Calculations on the reaction InCl3(g) → InCl2* + Cl* (dissociative adsorption; the two halves go to neighbouring atoms of two dimers in one row) at whichever two nearby dimer atoms give the lowest path (bare Si and bare Si) on bare Si(001)-2×1 surface (periodic surface cell, 2.36 nm²) with r²SCAN+rVV10 (remark: other bonds change too; the saddle covers only a later part of the step; the saddle may be that of another motion) yield a TS distance between the In and Si atoms that become bonded of 2.59 Å, a TS distance between the Cl and Si atoms that become bonded of 2.08 Å, a transition-state interatomic distance of the In–Cl bond broken in the reaction of 4.40 Å and a lower bound on the TS imaginary frequency of 12 1/cm.